First-principles data

silicon, defect pair of a substitutional tellurium impurity and chlorine in an interstitial position (Te_Si–Cl_i), charge +1, C1 but nearly Cs symmetry, atom: the defect's Cl, with 1 Si and 1 Te as neighbours | r²SCAN (remark: may depend on the cell's size and k-points) | single-atom (Einstein) wavenumber (stiffest axis, with all other atoms held) 412 cm-1 | single-atom (Einstein) wavenumber (middle axis, with all other atoms held) 143 cm-1 | single-atom (Einstein) wavenumber (softest axis, with all other atoms held) 56 cm-1
bixbyite indium(III) oxide (space group Ia-3), nitrogen in an interstitial position (N_i), charge +3, C2 symmetry, atom: the defect's N, with 2 O as neighbours | r²SCAN | single-atom (Einstein) wavenumber (stiffest axis, with all other atoms held) 986 cm-1 | single-atom (Einstein) wavenumber (middle axis, with all other atoms held) 968 cm-1 | single-atom (Einstein) wavenumber (softest axis, with all other atoms held) 414 cm-1